Computed values

crystal & system & method & remark & result \\
\hline
the aqueous oxidation of the Si-Si bond of SiH2(OH)-SiH3 (a cluster model of silicon) by peracetic acid & 3 further explicit waters, etchant at 1 mol/L, multistep oxidation & PBE0-D3(BJ)/SMD//B3LYP-D4 & this method missed its lab check; the change with temperature is unreliable & log10 of the Eyring rate per bond in s⁻¹ (80 °C, 1 mol/L of etchant) 0.3 \\
reaction in which HO2⁻ in water oxidizes the silicon–silicon bond of the Si model cluster Si(OH)3-SiH3 & 1 further explicit water, etchant at 1 mol/L, multistep oxidation & PBE0-D3(BJ)/SMD//B3LYP-D4 & this method missed its lab check; the change with temperature is unreliable; with so few waters the separated reactants lie too high, so the etchant seems too reactive & log10 of the Eyring rate per bond in s⁻¹ (80 °C, 1 mol/L of etchant) 9.2 \\
H3O⁺-mediated Si–C bond hydrolysis in SiF3–CH3 (low-k SiCOH cluster model) in aqueous solution & 1 further explicit water, etchant at 1 mol/L, associative path & ωB97M-V/C-PCM//B3LYP-D4 & this method missed its lab check; the change with temperature is unreliable; with so few waters the separated reactants lie too high, so the etchant seems too reactive & log10 of the Eyring rate per bond in s⁻¹ (80 °C, 1 mol/L of etchant) -18.9; log10 of the Eyring rate per bond in s⁻¹ (160 °C, 1 mol/L of etchant) -14.4 \\
F⁻-induced Si–C bond scission in SiF3–CH3 (low-k SiCOH cluster model) in aqueous solution & 1 further explicit water, etchant at 1 mol/L, associative path & r2SCAN-D4/SMD//B3LYP-D4 & this method missed its lab check; the change with temperature is unreliable; with so few waters the separated reactants lie too high, so the etchant seems too reactive & log10 of the Eyring rate per bond in s⁻¹ (80 °C, 1 mol/L of etchant) -4.5 \\
aqueous-phase rupture of the Mo–O linkage in MoO2(OH)-OMoO2OH, a cluster mimicking MoO3, by HF2⁻ in the presence of NH4⁺ & reactants plus 3 explicit H2O, preformed etchant complex conc. 1 M, incoming group attaches to the metal first & LC-ωPBE-D3(BJ)/SMD//B3LYP-D4 & this method missed its lab check; the change with temperature is unreliable; the metal has fewer neighbors than in many solids, so may react far more easily than its film; the metal may hold too few waters; ωB97M-V's barriers on metals are below measured ones; forms with a further bridge, which can be much lower, were left out & log10 of the Eyring rate per bond in s⁻¹ (80 °C, 1 mol/L of preassociated etchant) 8.6 \\
aqueous Si-N bond scission in Si(NHSiH3)3-NH2 (a cluster representing silicon nitride) by HF in the presence of H3O⁺ & 3 additional explicit water molecules, 1 M preassociated etchant, associative pathway & ωB97M-V/C-PCM//B3LYP-D4 & this method missed its lab check; the change with temperature is unreliable; ωB97M-V's Si-N barriers are far below those from measured etch rates & log10 of the Eyring rate per bond in s⁻¹ (80 °C, 1 mol/L of preassociated etchant) 7.7 \\
aqueous cleavage of the Si-C bond of Si(OH)3-CH2Cl (a cluster model of a low-k film, as made or after a plasma) by HF2⁻ & microsolvated by 3 extra waters, 1 mol/L etchant, associative route & PBE0-D3(BJ)/SMD//B3LYP-D4 & this method missed its lab check; the change with temperature is unreliable & log10 of the Eyring rate per bond in s⁻¹ (80 °C, 1 mol/L of etchant) -7.9 \\
Si-Si scission by OH⁻(aq) (Si model cluster: Si(SiH3)2(OH)-SiH3) & microsolvated by 3 extra waters, 1 mol/L etchant, associative route & PBE0-D3(BJ)/SMD//B3LYP-D4 & this method missed its lab check; the change with temperature is unreliable & log10 of the Eyring rate per bond in s⁻¹ (80 °C, 1 mol/L of etchant) 4.3 \\
aqueous cleavage of the Sn-O bond of Sn(CH3)(OH)2-OSn(OH)2CH3 (a cluster model of a tin-oxo resist) by acid hydrolysis with H3O⁺ & reactants plus 3 explicit H2O, etchant conc. 1 M, hydrolysis route & LC-ωPBE-D3(BJ)/SMD//B3LYP-D4 & this method missed its lab check; the change with temperature is unreliable; rough, as its top isn't a saddle; the metal has fewer neighbors than in many solids, so may react far more easily than its film; the metal may hold too few waters; ωB97M-V's barriers on metals are below measured ones; forms with a further bridge, which can be much lower, were left out & log10 of the Eyring rate per bond in s⁻¹ (80 °C, 1 mol/L of etchant) 11.0; log10 of the Eyring rate per bond in s⁻¹ (160 °C, 1 mol/L of etchant) 10.7 \\
aqueous Sn(OH)3-OSn(OH)3 + OH⁻ reaction (Sn–O cleavage, SnO2 cluster model) & no further explicit waters, etchant at 1 mol/L, hydrolysis & LC-ωPBE-D3(BJ)/SMD//B3LYP-D4 & this method missed its lab check; the change with temperature is unreliable; the metal has fewer neighbors than in many solids, so may react far more easily than its film; the metal may hold too few waters; with so few waters the separated reactants lie too high, so the etchant seems too reactive; ωB97M-V's barriers on metals are below measured ones; forms with a further bridge, which can be much lower, were left out & log10 of the Eyring rate per bond in s⁻¹ (80 °C, 1 mol/L of etchant) -2.3 \\
Ga(OH)2(H2O)-AsH2 + Br2 reaction in water (Ga–As bond oxidation, cluster model of GaAs) & reactants plus 3 explicit H2O, etchant conc. 1 M, multistep oxidative route & LC-ωPBE-D3(BJ)/SMD//B3LYP-D4 & this method missed its lab check; the change with temperature is unreliable; rough, as its top isn't a saddle; the metal has fewer neighbors than in many solids, so may react far more easily than its film; the metal may hold too few waters; ωB97M-V's barriers on metals are below measured ones & log10 of the Eyring rate per bond in s⁻¹ (80 °C, 1 mol/L of etchant) 9.4 \\
HF attack in aqueous solution that breaks the Si–Si bond of SiH2-Si on a (100)-type edge of a ten-atom silicon cage passivated with hydrogen & 3 extra explicit H2O, [etchant] = 1 M, direct route, no adduct & LC-ωPBE-D3(BJ)/SMD//B3LYP-D4 & this method missed its lab check; the change with temperature is unreliable & log10 of the Eyring rate per bond in s⁻¹ (80 °C, 1 mol/L of etchant) -6.4 \\
Si-Si scission by HF2⁻(aq) (Si model cluster: Si(OH)3-SiH3) & microsolvated by 2 extra waters, 1 mol/L etchant, associative route & LC-ωPBE-D3(BJ)/SMD//B3LYP-D4 & this method missed its lab check; the change with temperature is unreliable & log10 of the Eyring rate per bond in s⁻¹ (80 °C, 1 mol/L of etchant) 0.7 \\
aqueous Si–N bond cleavage by F⁻ at a SiH-NH corner site of the Si4(NH)6 cage model of silicon nitride (other corners H-terminated) & microsolvated by 3 extra waters, 1 mol/L etchant, associative route & ωB97M-V/C-PCM//B3LYP-D4 & this method missed its lab check; the change with temperature is unreliable; ωB97M-V's Si-N barriers are far below those from measured etch rates & log10 of the Eyring rate per bond in s⁻¹ (80 °C, 1 mol/L of etchant) 2.9 \\
NH3-assisted hydrolysis of the Si–N bond in the silicon nitride cluster model Si(NH2)2(OH)-NHSiH3 in aqueous solution & microsolvated by 3 extra waters, 1 mol/L etchant, associative route & PBE0-D3(BJ)/SMD//B3LYP-D4 & this method missed its lab check; the change with temperature is unreliable; ωB97M-V's Si-N barriers are far below those from measured etch rates & log10 of the Eyring rate per bond in s⁻¹ (80 °C, 1 mol/L of etchant) 3.5 \\
the aqueous cleavage of the B-O bond of [B(OH)F2-OSiH3]⁻ (a cluster model of borosilicate glass) by F⁻ & 3 further explicit waters, etchant at 1 mol/L, dissociative path & r2SCAN-D4/SMD//B3LYP-D4 & this method missed its lab check; the change with temperature is unreliable; continuum solvation is poor at so high a charge & log10 of the Eyring rate per bond in s⁻¹ (80 °C, 1 mol/L of etchant) -5.2 \\
Si–C bond cleavage by aqueous HF2⁻ in the low-k organosilicate cluster model SiF3-CH3 & no further explicit waters, etchant at 1 mol/L, associative path & r2SCAN-D4/SMD//B3LYP-D4 & this method missed its lab check; the change with temperature is unreliable; with so few waters the separated reactants lie too high, so the etchant seems too reactive & log10 of the Eyring rate per bond in s⁻¹ (80 °C, 1 mol/L of etchant) -1.8 \\
aqueous reaction Si(NHSiH3)2(NH2)-NHSiH3 + F⁻ (Si–N cleavage, SiN_x cluster model) & microsolvated by 3 extra waters, 1 mol/L etchant, associative route & LC-ωPBE-D3(BJ)/SMD//B3LYP-D4 & this method missed its lab check; the change with temperature is unreliable; ωB97M-V's Si-N barriers are far below those from measured etch rates & log10 of the Eyring rate per bond in s⁻¹ (80 °C, 1 mol/L of etchant) -2.1 \\
breaking of the In-O bond by aqueous F⁻ in indium silicate modeled as the cluster In(OH)2(H2O)-OSi(OH)3 & 3 additional explicit water molecules, 1 M etchant, pathway in which the metal first binds the incoming group & r2SCAN-D4/SMD//B3LYP-D4 & this method missed its lab check; the change with temperature is unreliable; the metal has fewer neighbors than in many solids, so may react far more easily than its film; the metal may hold too few waters; ωB97M-V's barriers on metals are below measured ones; forms with a further bridge, which can be much lower, were left out & log10 of the Eyring rate per bond in s⁻¹ (80 °C, 1 mol/L of etchant) 7.6 \\
H2SO4-promoted aqueous-phase hydrolysis of the Si-O linkage in the Si(OH)2F-OSi(OH)3 cluster representing SiO2 & 3 additional explicit water molecules, 1 M preassociated etchant, associative pathway & PBE0-D3(BJ)/SMD//B3LYP-D4 & this method missed its lab check; the change with temperature is unreliable & log10 of the Eyring rate per bond in s⁻¹ (80 °C, 1 mol/L of preassociated etchant) 2.6; log10 of the Eyring rate per bond in s⁻¹ (160 °C, 1 mol/L of preassociated etchant) 2.2 \\
Ge-H bond cleavage in GeH(SiH3)2-H (SiGe cluster model) by aqueous HF & 3 extra explicit H2O, [etchant] = 1 M, direct route, no adduct & DLPNO-CCSD(T)/CBS//B3LYP-D4 plus ωB97M-V/SMD solvation & this method missed its lab check; the change with temperature is unreliable; ωB97M-V's barriers for Ge and SiGe are far above those from measured etch rates & log10 of the Eyring rate per bond in s⁻¹ (80 °C, 1 mol/L of etchant) -13.3 \\
aqueous cleavage of the Si-Cl bond of Si(OSiH3)(OH)2-Cl (a cluster model of SiO2 with leftover Cl) by F⁻ & microsolvated by 3 extra waters, 1 mol/L etchant, associative route & LC-ωPBE-D3(BJ)/SMD//B3LYP-D4 & this method missed its lab check; the change with temperature is unreliable & log10 of the Eyring rate per bond in s⁻¹ (80 °C, 1 mol/L of etchant) 6.0 \\
reaction in water in which peracetic acid oxidizes the Si–Si bond of SiH2(OH)–SiH2OH (a molecular model of silicon) & reactants plus 3 explicit H2O, etchant conc. 1 M, multistep oxidative route & LC-ωPBE-D3(BJ)/SMD//B3LYP-D4 & this method missed its lab check; the change with temperature is unreliable & log10 of the Eyring rate per bond in s⁻¹ (80 °C, 1 mol/L of etchant) -1.8 \\
combined attack by HF(aq) and H3O⁺(aq) on the SiON model cluster Si(OSiH3)3-NHSiH3 with rupture of the Si–N bond & 3 additional explicit water molecules, 1 M preassociated etchant, associative pathway & LC-ωPBE-D3(BJ)/SMD//B3LYP-D4 & this method missed its lab check; the change with temperature is unreliable; ωB97M-V's Si-N barriers are far below those from measured etch rates & log10 of the Eyring rate per bond in s⁻¹ (80 °C, 1 mol/L of preassociated etchant) 5.8 \\
the aqueous cleavage of the Ge-Ge bond of GeH(OH)2-GeH3 (a cluster model of germanium) by water & 3 further explicit waters, in pure water, direct path with no adduct & PBE0-D3(BJ)/SMD//B3LYP-D4 & this method missed its lab check; the change with temperature is unreliable; ωB97M-V's barriers for Ge and SiGe are far above those from measured etch rates & log10 of the Eyring rate per bond in s⁻¹ (80 °C, in pure water) -9.2; log10 of the Eyring rate per bond in s⁻¹ (160 °C, in pure water) -6.8 \\
H3PO4-mediated hydrolytic cleavage of the Si–Si bond of the silicon model cluster SiH(SiH3)(OH)-SiH3 in water & microsolvated by 3 extra waters, 1 mol/L etchant, associative route & DLPNO-CCSD(T)/CBS//B3LYP-D4 plus ωB97M-V/SMD solvation & this method missed its lab check; the change with temperature is unreliable & log10 of the Eyring rate per bond in s⁻¹ (80 °C, 1 mol/L of etchant) -7.3; log10 of the Eyring rate per bond in s⁻¹ (160 °C, 1 mol/L of etchant) -5.5 \\
aqueous cleavage of the Si-O bond of Si(C2H5)(OH)2-OSiH3 (a cluster model of a low-k film or a silane's monolayer) by F⁻ & microsolvated by 3 extra waters, 1 mol/L etchant, associative route & PBE0-D3(BJ)/SMD//B3LYP-D4 & this method missed its lab check; the change with temperature is unreliable & log10 of the Eyring rate per bond in s⁻¹ (80 °C, 1 mol/L of etchant) 0.3 \\
breaking of the Si-O bond in SiF3-OB(OH)3⁻ (a model cluster for borosilicate glass) by HF2⁻ in aqueous solution & microsolvated by 3 extra waters, 1 mol/L etchant, associative route & ωB97M-V/C-PCM//B3LYP-D4 & this method missed its lab check; the change with temperature is unreliable; continuum solvation is poor at so high a charge & log10 of the Eyring rate per bond in s⁻¹ (80 °C, 1 mol/L of etchant) 5.7 \\
reaction SiF3-OSi(OH)3 + HO2⁻ (aq, Si-O cleavage, anion O-O bond kept, SiO2 cluster model) & microsolvated by 3 extra waters, 1 mol/L etchant, associative route & ωB97M-V/C-PCM//B3LYP-D4 & this method missed its lab check; the change with temperature is unreliable & log10 of the Eyring rate per bond in s⁻¹ (80 °C, 1 mol/L of etchant) 2.6 \\
Ge–H cleavage of Ge(GeH3)3-H by HF2⁻ (germanium cluster model, aqueous) & 3 extra explicit H2O, [etchant] = 1 M, direct route, no adduct & LC-ωPBE-D3(BJ)/SMD//B3LYP-D4 & this method missed its lab check; the change with temperature is unreliable; ωB97M-V's barriers for Ge and SiGe are far above those from measured etch rates & log10 of the Eyring rate per bond in s⁻¹ (80 °C, 1 mol/L of etchant) -9.7 \\
aqueous cleavage of the Si-O bond of Si(OH)3-OH by HF with H3PO4 & 3 additional explicit water molecules, 1 M preassociated etchant, associative pathway & r2SCAN-D4/SMD//B3LYP-D4 & this method missed its lab check; the change with temperature is unreliable & log10 of the Eyring rate per bond in s⁻¹ (80 °C, 1 mol/L of preassociated etchant) 4.0; log10 of the Eyring rate per bond in s⁻¹ (160 °C, 1 mol/L of preassociated etchant) 3.6 \\
aqueous InCl2(H2O)-NH2 + OH⁻ reaction (In–N cleavage, InN cluster model) & reactants plus 3 explicit H2O, etchant conc. 1 M, hydrolysis route & LC-ωPBE-D3(BJ)/SMD//B3LYP-D4 & this method missed its lab check; the change with temperature is unreliable; the metal has fewer neighbors than in many solids, so may react far more easily than its film; the metal may hold too few waters; ωB97M-V's barriers on metals are below measured ones & log10 of the Eyring rate per bond in s⁻¹ (80 °C, 1 mol/L of etchant) 6.6 \\